Simulation summary

Formula	Space group	System	Functional	Result
Ta2W5Ru	Fmmm	wavelength: 633, thickness: 10	PBE, for the best-conducting or the mean polarisation	energy of the lowest plasmon for the best-conducting or the mean polarisation 14.90 eV
tetragonal V<sub>6</sub>CoGa<sub>4</sub>	P4/mmm, #123	-	LDA	density 7.29 g/cm³; states at Fermi level 0.77 per eV per atom
tetragonal Li<sub>2</sub>MgSn<sub>2</sub>	I4/mmm, #139	-	r²SCAN	magnetic moment 0.00 μB/atom
rhombohedral LiAgSn<sub>2</sub>Te<sub>3</sub>	R3m, #160	gap: HSE06, wavelength: 589, thickness: 500	r²SCAN+rVV10	computed Kane energy of the transition across the least direct gap 0.37 eV